ordered W0.4Mo0.6(110) [C2/m], 12.6 Å film
functional: EAM (force field)
γ_surf: 2.81 J/m^2

hexagonal VSi2(0001), 6.3 Å film
functional: r2SCAN
remark: doubtful: it includes the strain energy of another functional's geometry
γ_surf: 2.08 J/m^2

SnPbSTe [Cm], (010) surface, 4.4 Å film
functional: PBE
γ_surf: 0.13 J/m^2

trirutile MgTa2O6(001), 9.2 Å film
functional: LDA
remark: doubtful: it includes the strain energy of another functional's geometry
γ_surf: 2.46 J/m^2

Sc2Al [P63/mmc], (10-10) surface, 8.4 Å film
functional: r2SCAN
γ_surf: 1.52 J/m^2

strontium hafnium zirconium oxide Sr2HfZrO6 [I4/m], (100) slab, 8.7 Å film
functional: SevenNet-l3i5 (machine-learned potential)
γ_surf: 1.11 J/m^2

Fe-Pd-Ni compound FePd2Ni4 [C2/m], (100) slab, 4.2 Å film
functional: r2SCAN
remark: doubtful: it includes the strain energy of another functional's geometry
γ_surf: 1.94 J/m^2

B2 AlRu [Pm-3m], (110) surface, 6.3 Å film
functional: LDA
γ_surf: 2.59 J/m^2

corundum-type In2S3(0001), 11.7 Å film
functional: PBEsol
γ_surf: 0.19 J/m^2

PdNi [P-6m2], (11-20) surface, 8.1 Å film
functional: PBE
γ_surf: 1.56 J/m^2

AlB2-type NbB2(10-11) [P6/mmm], 16.6 Å film
functional: PET-OMat-S (machine-learned potential)
γ_surf: 1.87 J/m^2

cristobalite-type BAsO4 [I-4], (100) surface, 6.9 Å film
functional: PBE
γ_surf: 1.56 J/m^2

bcc Fe(001) [Im-3m], 18.4 Å film
functional: MACE-MPA-0 (machine-learned potential)
γ_surf: 2.50 J/m^2
measured: Fe (δ, Im-3m): mean surface energy = 1.91 J/m² (at melting point, in argon, zero creep)

Mn2CoO3 [Immm], (001) surface, 17.8 Å film
functional: rigid-ion Morse (force field)
γ_surf: 1.71 J/m^2

beta-WP2(010), 11.1 Å film
functional: PET-OMat-S (machine-learned potential)
γ_surf: 1.24 J/m^2

Ru-Cu-Al compound RuCuAl4 [I422], (100) slab, 12.0 Å film
functional: PBE
γ_surf: 1.58 J/m^2

ordered GaAs0.2Sb0.8(100) [I-4m2], 4.3 Å film
functional: PBE
γ_surf: 0.37 J/m^2

HfTiO4 [P2/c], (001) surface, 7.6 Å film
functional: PBE
γ_surf: 1.30 J/m^2

tantalum carbide Ta2C [Fd-3m], (001) slab, 4.4 Å film
functional: optB88-vdW
remark: doubtful: it includes the strain energy of another functional's geometry
γ_surf: 2.58 J/m^2

InGaAsSb(11-20) [R3m], 4.3 Å film
functional: MACE-MPA-0 (machine-learned potential)
γ_surf: 0.30 J/m^2

Ga6P3Sb2As(100) [C2], 12.3 Å film
functional: r2SCAN
γ_surf: 0.62 J/m^2

Al-W compound AlW2 [Fmmm], (001) slab, 6.5 Å film
functional: r2SCAN
remark: doubtful: it includes the strain energy of another functional's geometry
γ_surf: 3.98 J/m^2

tungsten titanium oxide WTiO4 [Pmma], (100) slab, 5.9 Å film
functional: PBEsol
γ_surf: 1.07 J/m^2

double perovskite Cs2AgInF6(110) [Fm-3m], 6.4 Å film
functional: PET-OMAD-S (machine-learned potential)
γ_surf: 0.29 J/m^2

yttrium scandium indium nitride Y2Sc2InN5 [C2/m], (100) slab, 19.1 Å film
functional: PET-MAD-S 1.6+D3(BJ) (machine-learned potential)
γ_surf: 3.52 J/m^2

lithium niobite (LiNbO2), (11-20) slab, 7.3 Å film
functional: PET-OMat-S (machine-learned potential)
γ_surf: 1.96 J/m^2

RbNaHI(110) [P4mm], 12.3 Å film
functional: rSCAN
remark: doubtful: it includes the strain energy of another functional's geometry
γ_surf: 0.09 J/m^2

hafnium tungsten nitride HfWN2 [P-3m1], (10-10) slab, 7.6 Å film
functional: PBEsol
γ_surf: 1.28 J/m^2

bismuth antimonide BiSb [R3m], (11-20) slab, 6.7 Å film
functional: PBEsol+D3
remark: doubtful: it includes the strain energy of another functional's geometry
γ_surf: 0.73 J/m^2

ordered K0.5Na0.5I(11-20) [R-3m], 7.1 Å film
functional: PW91
remark: doubtful: it includes the strain energy of another functional's geometry
γ_surf: 0.22 J/m^2

MnP-type NiSi [Pnma], (001) surface, 8.3 Å film
functional: PBE
remark: doubtful: it includes the strain energy of another functional's geometry
γ_surf: 1.96 J/m^2

tantalum niobium nitride Ta2NbN3 [P-62m], (10-10) slab, 4.5 Å film
functional: PBEsol
γ_surf: 3.64 J/m^2